Computed values

formula	space group	method	remark	ΔE_mix vs. C2/m SrMg4S5 and C2/m SrMg4O5 [meV per atom]
monoclinic Mg4O2S3Sr	Cm, no. 8	r²SCAN	doubtful: the cell and its end members may not have kept one structure	128.7
monoclinic Mg4O4SSr	C2/m, no. 12	LDA	doubtful: it includes the strain energy of another functional's geometry	98.53
monoclinic Mg4O3S2Sr	Cm, no. 8	PBEsol	doubtful: the cell and its end members may not have kept one structure	107.9